Calculated properties

compound, symmetry, system, method, calculated band gap [eV]
Zr4FeGa, P4/mcc, "(110) surface, 13.7 Å film", r2SCAN+rVV10, 0.00